hexagonal gallium nitride, Fe_Ga-In_Ga complex, charge 0, spin 5/2, about Cs symmetry, nucleus: Fe with 4 N at 1.95 to 1.98 Å, part of the defect and with the most spin
functional: r²SCAN on HSE06 geometries
remark: transition-metal guests' couplings missed their lab check; the orbital term is left out, and may be large
⁵⁷Fe Fermi contact coupling: -10.9 MHz
axial component T of the ⁵⁷Fe hyperfine tensor (A∥ = a_iso + 2T): -0.10 MHz

monoclinic gallium oxide, F_O-Fe_Ga complex, charge 0, spin 2, on the O site with 3 Ga at a mean 1.91 Å and the Ga site with 6 O at a mean 2.00 Å, about C1 symmetry, nucleus: Fe with 5 O at 1.98 to 2.19 Å and 1 F at 2.26 Å, part of the defect and with the most spin
functional: HSE06
remark: transition-metal guests' couplings missed their lab check; the orbital term is left out, and may be large
⁵⁷Fe Fermi contact coupling: -19.5 MHz
axial component T of the ⁵⁷Fe hyperfine tensor (A∥ = a_iso + 2T): 5.90 MHz